NbRuSi (#107) was studied in r²SCAN, where its density equals 8.550 g cm⁻³, its mean nearest-neighbor separation equals 2.539 Å, its unit cell dimension a equals 2.922 Å, its cell length c equals 10.10 Å and its mean bond length between the Nb site and its 14 nearest neighbours equals 2.887 Å. Within r²SCAN, GaAl5N3As3 (P3m1) is found to have a density of 4.080 g cm⁻³, a mean nearest-neighbor separation of 2.060 Å, a unit cell dimension a of 3.534 Å, a cell length c of 17.74 Å and a mean bond length between the N site and its 4 nearest neighbours of 2.046 Å. YScCO (#186) was studied in r²SCAN, where its density equals 4.364 g cm⁻³, its mean nearest-neighbor separation equals 2.165 Å, its unit cell dimension a equals 3.544 Å, its cell length c equals 11.33 Å and its average distance from the Sc site to its first coordination shell equals 2.052 Å. Within r²SCAN, Co8N (Fm-3m) is found to have a density of 8.736 g cm⁻³, a mean nearest-neighbor separation of 2.025 Å, a unit cell dimension a of 7.173 Å and an average distance from the Co site to its first coordination shell of 2.406 Å. Within r²SCAN, Mg2Zn3S3Se2 (R3m) is found to have a density of 3.756 g cm⁻³, a mean nearest-neighbor separation of 2.403 Å, a unit cell dimension a of 3.952 Å, a cell length c of 48.92 Å and a mean bond length between the Mg site and its 4 nearest neighbours of 2.486 Å. Within r²SCAN, In2SnS (#166) is found to have a density of 6.244 g cm⁻³, a mean nearest-neighbor separation of 2.894 Å, a unit cell dimension a of 3.942 Å, a cell length c of 22.55 Å and a mean bond length between the Sn site and its 6 nearest neighbours of 3.079 Å. Within r²SCAN, Mo3Cr5 (#123) is found to have a density of 8.731 g cm⁻³, a mean nearest-neighbor separation of 2.549 Å, a unit cell dimension a of 2.965 Å, a cell length c of 11.85 Å and a mean bond length between the Mo site and its 8 nearest neighbours of 2.586 Å. Sn2Cd3STe4 (#160) was studied in HSE, where its density equals 5.193 g cm⁻³, its mean nearest-neighbor separation equals 2.811 Å, its unit cell dimension a equals 4.715 Å, its cell length c equals 55.65 Å and its mean bond length between the Sn site and its 4 nearest neighbours equals 2.957 Å.